compound; symmetry; theory; result
TlMgPS4; P21/m; r²SCAN; "Tl 6s orbital occupancy per atom 1.9; DOS-weighted average of E − E_VBM over occupied Tl 6s states -4.03 eV; Tl 6p orbital occupancy per atom 0.8; P 3p orbital occupancy per atom 2.8; S 3p orbital occupancy per atom 4.7; DOS-weighted average of E − E_VBM over occupied S 3p states -2.26 eV"
Ti2Rh5Al; Pbam; r²SCAN; "Ti 3d orbital occupancy per atom 2.7; mean energy of the filled titanium 3d states measured from the Fermi level -2.65 eV; Rh 4d orbital occupancy per atom 8.3; mean energy of the filled rhodium 4d states measured from the Fermi level -2.86 eV; Al 3p orbital occupancy per atom 2.3; mean energy of the filled aluminum 3p states measured from the Fermi level -3.48 eV"
CaRu6As4; P-6m2; r²SCAN; "Ru 4d orbital occupancy per atom 7.4; mean energy of the filled ruthenium 4d states measured from the Fermi level -2.35 eV; As 4s orbital occupancy per atom 1.5; mean energy of the filled arsenic 4s states measured from the Fermi level -12.17 eV; As 4p orbital occupancy per atom 3.4; mean energy of the filled arsenic 4p states measured from the Fermi level -4.65 eV"
NiPtIrO6; P-31c; r2SCAN+U; "O 2p orbital occupancy per atom 4.8; mean energy of the filled oxygen 2p states measured from the Fermi level -4.08 eV"
La4YN4; C2/m; r²SCAN; "La 5d orbital occupancy per atom 1.7; mean energy of the filled lanthanum 5d states measured from the Fermi level -2.49 eV; La 4f orbital occupancy per atom 0.2; mean energy of the filled lanthanum 4f states measured from the Fermi level -2.45 eV; Y 4d orbital occupancy per atom 1.4; mean energy of the filled yttrium 4d states measured from the Fermi level -2.74 eV"
EuInI3; Cmcm; r2SCAN+rVV10; "Eu 5d orbital occupancy per atom 1.3; Eu 4f orbital occupancy per atom 7.0; DOS-weighted average of E − E_VBM over occupied Eu 4f states -0.09 eV; In 5s orbital occupancy per atom 2.0; DOS-weighted average of E − E_VBM over occupied In 5s states -4.45 eV; In 5p orbital occupancy per atom 0.9"
C6H6LiNO4; P21/c; r2SCAN+rVV10; "C 2p orbital occupancy per atom 2.7; DOS-weighted average of E − E_VBM over occupied C 2p states -5.23 eV; O 2p orbital occupancy per atom 4.8; DOS-weighted average of E − E_VBM over occupied O 2p states -3.06 eV; N 2p orbital occupancy per atom 2.6; DOS-weighted average of E − E_VBM over occupied N 2p states -7.12 eV"
TlLa2NpO8; P2/m; r²SCAN; "La 4f orbital occupancy per atom 0.2; DOS-weighted average of E − E_VBM over occupied La 4f states -1.50 eV; Np 6d orbital occupancy per atom 1.6; DOS-weighted average of E − E_VBM over occupied Np 6d states -3.50 eV; Np 5f orbital occupancy per atom 3.5; DOS-weighted average of E − E_VBM over occupied Np 5f states -1.92 eV"
Hg2TaF6; Cmmm; r2SCAN+rVV10; "Hg 5d orbital occupancy per atom 10; mean energy of the filled mercury 5d states measured from the Fermi level -5.87 eV; Ta 5d orbital occupancy per atom 2.0; mean energy of the filled tantalum 5d states measured from the Fermi level -6.69 eV; F 2p orbital occupancy per atom 5.5; mean energy of the filled fluorine 2p states measured from the Fermi level -5.20 eV"
SrCaS6; C2; r²SCAN; "S 3p orbital occupancy per atom 4.6; DOS-weighted average of E − E_VBM over occupied S 3p states -3.86 eV"
VIr2Al8; Immm; r²SCAN; "V 3d orbital occupancy per atom 4.2; mean energy of the filled vanadium 3d states measured from the Fermi level -1.54 eV; Ir 5d orbital occupancy per atom 8.2; mean energy of the filled iridium 5d states measured from the Fermi level -3.69 eV; Al 3p orbital occupancy per atom 2.2; mean energy of the filled aluminum 3p states measured from the Fermi level -4.35 eV"
C18H48GeSi3Sn; R3; r2SCAN+rVV10; "Sn 5s orbital occupancy per atom 1.2; DOS-weighted average of E − E_VBM over occupied Sn 5s states -5.76 eV; Sn 5p orbital occupancy per atom 2.0; Ge 4s orbital occupancy per atom 1.3; DOS-weighted average of E − E_VBM over occupied Ge 4s states -7.33 eV; Ge 4p orbital occupancy per atom 3.1"
C4H14B5NO11; P-1; r2SCAN+rVV10; "O 2p orbital occupancy per atom 4.9; DOS-weighted average of E − E_VBM over occupied O 2p states -3.62 eV; N 2p orbital occupancy per atom 3.6; DOS-weighted average of E − E_VBM over occupied N 2p states -6.86 eV"
CaEuPBr; R3m; r2SCAN+rVV10; "Eu 5d orbital occupancy per atom 1.4; mean energy of the filled europium 5d states measured from the Fermi level -3.84 eV; Eu 4f orbital occupancy per atom 6.9; mean energy of the filled europium 4f states measured from the Fermi level -0.17 eV; P 3p orbital occupancy per atom 4.4; mean energy of the filled phosphorus 3p states measured from the Fermi level -2.31 eV"
La2PuO6; Immm; r2SCAN+U; "Pu 5f orbital occupancy per atom 4.6; DOS-weighted average of E − E_VBM over occupied Pu 5f states -1.81 eV; O 2p orbital occupancy per atom 4.6; DOS-weighted average of E − E_VBM over occupied O 2p states -2.01 eV"
NbWIr2; P4/mmm; r²SCAN; "Nb 4d orbital occupancy per atom 4.2; mean energy of the filled niobium 4d states measured from the Fermi level -2.93 eV; W 5d orbital occupancy per atom 4.9; mean energy of the filled tungsten 5d states measured from the Fermi level -2.85 eV; Ir 5d orbital occupancy per atom 7.8; mean energy of the filled iridium 5d states measured from the Fermi level -3.37 eV"
Li3LuS3; R-3; r²SCAN; "Lu 5d orbital occupancy per atom 1.9; Lu 4f orbital occupancy per atom 14; DOS-weighted average of E − E_VBM over occupied Lu 4f states -3.62 eV; S 3p orbital occupancy per atom 5.1; DOS-weighted average of E − E_VBM over occupied S 3p states -1.69 eV"
La2NiCuC; P4/mmm; r²SCAN; "La 5d orbital occupancy per atom 2.2; mean energy of the filled lanthanum 5d states measured from the Fermi level -2.23 eV; La 4f orbital occupancy per atom 0.2; mean energy of the filled lanthanum 4f states measured from the Fermi level -1.95 eV; Ni 3d orbital occupancy per atom 8.6; mean energy of the filled nickel 3d states measured from the Fermi level -2.58 eV"
Rb4K2SbAs; P-6m2; r2SCAN+rVV10; "Rb 4p orbital occupancy per atom 6.0; DOS-weighted average of E − E_VBM over occupied Rb 4p states -12.29 eV; K 3p orbital occupancy per atom 6.0; DOS-weighted average of E − E_VBM over occupied K 3p states -14.75 eV; Sb 5s orbital occupancy per atom 1.8; DOS-weighted average of E − E_VBM over occupied Sb 5s states -7.31 eV"
FrPd2Cl8; P2/m; r2SCAN+rVV10; "Pd 4d orbital occupancy per atom 8.4; mean energy of the filled palladium 4d states measured from the Fermi level -3.39 eV; Cl 3p orbital occupancy per atom 5.3; mean energy of the filled chlorine 3p states measured from the Fermi level -2.08 eV"
SrZn2InGe; I4mm; r²SCAN; "Ge 4s orbital occupancy per atom 1.6; mean energy of the filled germanium 4s states measured from the Fermi level -8.82 eV; Ge 4p orbital occupancy per atom 3.9; mean energy of the filled germanium 4p states measured from the Fermi level -2.89 eV"
CaAg2Al2; I4/mmm; r²SCAN; "Ag 4d orbital occupancy per atom 9.8; mean energy of the filled silver 4d states measured from the Fermi level -5.58 eV; Al 3p orbital occupancy per atom 2.5; mean energy of the filled aluminum 3p states measured from the Fermi level -2.95 eV"
CaBi3O6; R-3; r²SCAN; "Bi 6s orbital occupancy per atom 1.7; mean energy of the filled bismuth 6s states measured from the Fermi level -8.77 eV; Bi 6p orbital occupancy per atom 1.3; mean energy of the filled bismuth 6p states measured from the Fermi level -4.22 eV; O 2p orbital occupancy per atom 5.0; mean energy of the filled oxygen 2p states measured from the Fermi level -2.92 eV"
Li4Mn3Fe(BO3)4; P1; r2SCAN+U; "O 2p orbital occupancy per atom 5.1; DOS-weighted average of E − E_VBM over occupied O 2p states -4.26 eV"
Sc3Ag3Ge2Si; P-62m; r²SCAN; "Sc 3d orbital occupancy per atom 1.9; mean energy of the filled scandium 3d states measured from the Fermi level -2.21 eV; Ag 4d orbital occupancy per atom 9.7; mean energy of the filled silver 4d states measured from the Fermi level -5.70 eV; Ge 4s orbital occupancy per atom 1.5; mean energy of the filled germanium 4s states measured from the Fermi level -9.18 eV"
Sc2Ir3Ga; P63/mmc; r²SCAN; "Ga 4p orbital occupancy per atom 2.4; mean energy of the filled gallium 4p states measured from the Fermi level -4.04 eV"
C15H30O4; P1; r2SCAN+rVV10; "C 2p orbital occupancy per atom 3.0; DOS-weighted average of E − E_VBM over occupied C 2p states -4.09 eV; H 1s orbital occupancy per atom 0.7; DOS-weighted average of E − E_VBM over occupied H 1s states -4.69 eV; O 2p orbital occupancy per atom 4.8; DOS-weighted average of E − E_VBM over occupied O 2p states -3.47 eV"
CaLaPd2Cu2; P-3m1; r²SCAN; "Cu 3d orbital occupancy per atom 9.8; mean energy of the filled copper 3d states measured from the Fermi level -2.74 eV"
Ti11Au4Zn9; Cmmm; r²SCAN; "Ti 3d orbital occupancy per atom 3.1; mean energy of the filled titanium 3d states measured from the Fermi level -1.60 eV; Au 5d orbital occupancy per atom 9.6; mean energy of the filled gold 5d states measured from the Fermi level -5.49 eV; Zn 3d orbital occupancy per atom 9.9; mean energy of the filled zinc 3d states measured from the Fermi level -7.36 eV"
C16H13N3O; Pc; r2SCAN+rVV10; "N 2p orbital occupancy per atom 3.7; DOS-weighted average of E − E_VBM over occupied N 2p states -5.09 eV"
ZrNi12In3; P4/mmm; r²SCAN; "Zr 4d orbital occupancy per atom 3.3; mean energy of the filled zirconium 4d states measured from the Fermi level -2.98 eV; Ni 3d orbital occupancy per atom 8.9; mean energy of the filled nickel 3d states measured from the Fermi level -1.77 eV; In 5s orbital occupancy per atom 1.3; mean energy of the filled indium 5s states measured from the Fermi level -6.64 eV"
BaThN2; P63/mmc; r²SCAN; "N 2p orbital occupancy per atom 4.2; DOS-weighted average of E − E_VBM over occupied N 2p states -1.47 eV"